- Ca4MgAg5 (P4/mmm), strontium dopant on a calcium site (8-fold site), substituted fraction x = 1/16: r2SCAN near-Fermi-level density of states (DOS, window half-width ≈ 0.4 eV) 0.540 states/eV per atom
- YRhGe (Pnma): HSE06 near-Fermi-level density of states (DOS, window half-width ≈ 0.4 eV) 0.356 states/eV per atom
- GaN, thin film exposing the (110) face, thickness ≈ 8 Å, In substituted for the outermost Ga: PBEsol (remark: doubtful) electron work function 3.88 eV
- ordered Ga0.5Al0.5P (P21/m), neutral phosphorus-on-gallium antisite defect, 32 atoms per supercell, pure elements as reference: LDA (remark: doubtful: it includes the strain energy of another functional's geometry) formation enthalpy 1.73 eV
- RbAuI4O12 (C2), neutral iodine vacancy (site 2 of 2), supercell of 36 atoms: LDA net spin magnetic moment per cell 1 Bohr magnetons, highest spin magnetic moment among all atomic sites 0.352 Bohr magnetons
- PdTe (R3m), (11-20) surface, 22.1 Å film: SevenNet-l3i5 (machine-learned potential) γ_surf 0.28 J/m²
- CaYAgS3 (100) (P21/m), 7.3 Å slab: HSE06 CBM depth below vacuum 3.83 eV
- YScIr (001) (Pnma), 8.6 Å slab: HSE06 electron work function 2.91 eV
- TiTa6W5 (Immm), neutral titanium-on-tungsten antisite defect (site 1 of 3), supercell of 24 atoms: r2SCAN mean outward displacement of first-shell atoms from the defect site 0.031 Å, maximum host-atom displacement 0.051 Å
- HfCo2B2 (I4/mmm), phosphorus dopant on a boron site, substituted fraction x = 1/10: PBEsol near-Fermi-level density of states (DOS, window half-width ≈ 0.4 eV) 0.468 states/eV per atom
- LuGaB2O5N (P1), middle pair: HISS (remark: doubtful: it includes the strain energy of another functional's geometry) pair binding energy (negative = bound) 0.030 eV
- NiAl (P-3m1), indium dopant on an aluminum site (next to 9 Al and 3 Ni), substituted fraction x = 1/27: PBEsol (remark: doubtful) DOS spin polarization near E_F -24.16 %, highest spin magnetic moment among all atomic sites 0.475 Bohr magnetons
- Sb3As5Te6 (Pm): LDA (remark: doubtful: it relaxed to a cell whose proportions differ from the given one's by over 8%) formation enthalpy -0.02 eV per atom
- WMo2Co2 (I4mm), (110) surface, 4.4 Å film: PET-OMat-S (machine-learned potential) γ_surf 2.44 J/m²
- Ca3InN3 (Cmcm), neutral nitrogen self-interstitial, supercell of 28 atoms: PBEsol net spin magnetic moment per cell 1 Bohr magnetons
- Si3C (P-6m2), (11-20) surface, 5.1 Å film: Tersoff (force field) γ_surf 1.43 J/m²